With r2SCAN+rVV10, we obtain for Ga4MgMnSe8 (P-4) (at 300 K) a lattice thermal conductivity κ_L in the a direction of 5.3 W/(m K), a κ_L,b of 5.3 W/(m K) and a lattice thermal conductivity κ_l in the c direction of 7.2 W/(m K). Calculations on Mg2Al2Se5 (P-3m1) (at 300 K) with r2SCAN+rVV10 yield a lattice thermal conductivity κ_L in the a direction of 8.4 W/(m K), a κ_L,b of 8.4 W/(m K) and a lattice thermal conductivity κ_l in the c direction of 1.1 W/(m K). With r²SCAN, we obtain for Cu3Al (Pmmn) (at 600 K) (remark: metallic, and in good metals electrons carry most of the heat; by r2SCAN, their part is 170 W/(m K) at 300 K; the lattice part leaves out scattering by electrons, so may be too high) a lattice thermal conductivity κ_L of 3.3 W/(m K), a lattice thermal conductivity without isotope scattering of 3.3 W/(m K), a lattice thermal conductivity at a grain size of 100 nm of 2.8 W/(m K), a lattice contribution to the thermal diffusivity of 0.98 mm²/s, a volumetric heat capacity at constant volume of 3.37 MJ/(m³ K) and an anharmonic linewidth/frequency (heat-capacity-weighted, %) of 4.2. Calculations on double perovskite Ba2CaO6Te (at 600 K) with r²SCAN yield a lattice thermal conductivity κ_L of 1.5 W/(m K), a lattice thermal conductivity without isotope scattering of 1.5 W/(m K), a lattice thermal conductivity at a grain size of 100 nm of 1.4 W/(m K), a lattice contribution to the thermal diffusivity of 0.58 mm²/s, a volumetric heat capacity at constant volume of 2.61 MJ/(m³ K) and an anharmonic linewidth/frequency (heat-capacity-weighted, %) of 7.3. Calculations on IrNi2O6Zn (R3) (at 300 K) with r2SCAN+U yield a lattice thermal conductivity κ_L in the a direction of 7.4 W/(m K), a κ_L,b of 7.4 W/(m K) and a lattice thermal conductivity κ_l in the c direction of 7.3 W/(m K). Calculations on MgTiN2 (Pnma) (at 300 K) with r²SCAN yield a lattice thermal conductivity κ_L of 21 W/(m K), a lattice thermal conductivity without isotope scattering of 21 W/(m K), a lattice thermal conductivity at a grain size of 100 nm of 11 W/(m K), a lattice contribution to the thermal diffusivity of 8.3 mm²/s, a volumetric heat capacity at constant volume of 2.55 MJ/(m³ K) and an anharmonic linewidth/frequency (heat-capacity-weighted, %) of 1.8. With r²SCAN, we obtain for O9P3Ru (P-1) (at 300 K) a lattice thermal conductivity κ_L in the a direction of 6.6 W/(m K), a κ_L,b of 5.1 W/(m K) and a lattice thermal conductivity κ_l in the c direction of 5.8 W/(m K). Calculations on AsPSiZn (Cc) (at 600 K) with r²SCAN yield a lattice thermal conductivity κ_L of 10 W/(m K), a lattice thermal conductivity without isotope scattering of 10 W/(m K), a lattice thermal conductivity at a grain size of 100 nm of 4.3 W/(m K), a lattice contribution to the thermal diffusivity of 5.1 mm²/s, a volumetric heat capacity at constant volume of 1.98 MJ/(m³ K) and an anharmonic linewidth/frequency (heat-capacity-weighted, %) of 1.6. With r²SCAN, we obtain for La2S5Th (Pnma) (at 300 K) a lattice thermal conductivity κ_L of 2.4 W/(m K), a lattice thermal conductivity without isotope scattering of 2.4 W/(m K), a lattice thermal conductivity at a grain size of 100 nm of 1.6 W/(m K), a lattice contribution to the thermal diffusivity of 1.5 mm²/s, a volumetric heat capacity at constant volume of 1.58 MJ/(m³ K) and an anharmonic linewidth/frequency (heat-capacity-weighted, %) of 2.1. Calculations on CF2Gd2 (P-3m1) (at 300 K) with r²SCAN yield a lattice thermal conductivity κ_L in the a direction of 6.7 W/(m K), a κ_L,b of 6.7 W/(m K) and a lattice thermal conductivity κ_l in the c direction of 4.3 W/(m K). With r²SCAN, we obtain for EuHCl (P4/nmm) (at 300 K) a lattice thermal conductivity κ_L of 3.6 W/(m K), a lattice thermal conductivity without isotope scattering of 3.6 W/(m K), a lattice thermal conductivity at a grain size of 100 nm of 2.6 W/(m K), a lattice contribution to the thermal diffusivity of 2.2 mm²/s, a volumetric heat capacity at constant volume of 1.63 MJ/(m³ K) and an anharmonic linewidth/frequency (heat-capacity-weighted, %) of 2.5. Calculations on GaO6PtTa (P42nm) (at 600 K) with r²SCAN yield a lattice thermal conductivity κ_L in the a direction of 6.5 W/(m K), a κ_L,b of 6.5 W/(m K) and a lattice thermal conductivity κ_l in the c direction of 6.7 W/(m K). Calculations on La3Al5S12 (Ia-3d) (at 600 K) with r²SCAN yield a lattice thermal conductivity κ_L of 1.9 W/(m K), a lattice thermal conductivity without isotope scattering of 2.1 W/(m K), a lattice thermal conductivity at a grain size of 100 nm of 1.4 W/(m K), a lattice contribution to the thermal diffusivity of 1.0 mm²/s, a volumetric heat capacity at constant volume of 1.83 MJ/(m³ K) and an anharmonic linewidth/frequency (heat-capacity-weighted, %) of 3.3. Calculations on FeO6ScTe (P42nm) (at 300 K) with r2SCAN+U yield a lattice thermal conductivity κ_L in the a direction of 14 W/(m K), a κ_L,b of 14 W/(m K) and a lattice thermal conductivity κ_l in the c direction of 15 W/(m K). Calculations on double perovskite Ca2INaO6 (at 600 K) with r²SCAN yield a lattice thermal conductivity κ_L of 1.6 W/(m K), a lattice thermal conductivity without isotope scattering of 1.6 W/(m K), a lattice thermal conductivity at a grain size of 100 nm of 1.5 W/(m K), a lattice contribution to the thermal diffusivity of 0.52 mm²/s, a volumetric heat capacity at constant volume of 3.03 MJ/(m³ K) and an anharmonic linewidth/frequency (heat-capacity-weighted, %) of 7.0. With r2SCAN+rVV10, we obtain for As4CsIO6 (P6/mmm) (at 300 K) a lattice thermal conductivity κ_L in the a direction of 7.7 W/(m K), a κ_L,b of 7.7 W/(m K) and a lattice thermal conductivity κ_l in the c direction of 1.3 W/(m K).